First-principles data

Formula & System & Method & Remark & (0/-2) charge transition level above the VBM of amorphous InGaZn4O7 [eV] \\
\hline
oxygen interstitial close to the amorphous HfO2/amorphous InGaZn4O7 interface & depth 0.3 Å in amorphous HfO2 measured from interface 2, 1 O bonds in the +2 charge state, 1 Hf + 1 In + 1 Zn bonds in the -2 charge state & HISS & one site in one model; includes a wider rearrangement of the stack; the defect moves or rebonds away from this site; not converged with the cell's size; the same calculation in HSE06 missed its lab check & 2.52 \\